Calculations on CaGdAl<sub>3</sub>O<sub>7</sub> (P2<sub>1</sub>, No. 4) with DFT (r2SCAN) yield an electron effective mass of 28.00 m_e.
With DFT (r2SCAN), we obtain for Nb9O21(PO4) (I-4) an electron effective mass of 1.50 m_e.
Calculations on C12H12Br2N2Zn (P-1) with r²SCAN+rVV10 yield an electron effective mass of 6.70 m_e.
With DFT (r2SCAN), we obtain for Eu<sub>6</sub>NpO<sub>12</sub> (R-3, No. 148) an electron effective mass of 20.00 m_e.
With r²SCAN+rVV10, we obtain for LiAgUTe<sub>3</sub> (Cmcm, No. 63) an electron effective mass of 2.20 m_e.
Calculations on Na<sub>3</sub>ZrV<sub>2</sub>Se<sub>6</sub> (C2/m, No. 12) with DFT (r2SCAN) yield an electron effective mass of 35.00 m_e.
Calculations on Bi3AsTe3S3 (R3m) with r²SCAN+rVV10 yield an electron effective mass of 0.29 m_e.
Calculations on Cu<sub>2</sub>ZrBr<sub>6</sub> (R-3, No. 148) with r²SCAN+rVV10 yield an electron effective mass of 1.90 m_e.
Calculations on Ba<sub>3</sub>Nb<sub>2</sub>VO<sub>9</sub> (P-3m1, No. 164) with r²SCAN+U yield an electron effective mass of 0.87 m_e.
Calculations on Rb<sub>2</sub>U<sub>3</sub>O<sub>8</sub>(IO<sub>3</sub>)<sub>4</sub> (P-1, No. 2) with DFT (r2SCAN) yield an electron effective mass of 35.00 m_e.
Calculations on YCuSe<sub>2</sub> (C2/m, No. 12) with DFT (r2SCAN) yield an electron effective mass of 0.95 m_e.
With DFT (r2SCAN), we obtain for Nd<sub>2</sub>W<sub>2</sub>O<sub>9</sub> (P2<sub>1</sub>/c, No. 14) an electron effective mass of 4.00 m_e.
Calculations on SmScGe2O7 (C2) with DFT (r2SCAN) yield an electron effective mass of 0.49 m_e.
With r²SCAN+rVV10, we obtain for C10H4Br4N2 (Cc) an electron effective mass of 5.60 m_e.
With r²SCAN+rVV10, we obtain for TcC<sub>4</sub>H<sub>6</sub>S<sub>4</sub> (C2/m, No. 12) an electron effective mass of 5.40 m_e.
With DFT (r2SCAN), we obtain for Li<sub>4</sub>CeO<sub>4</sub> (Cmcm, No. 63) an electron effective mass of 23.00 m_e.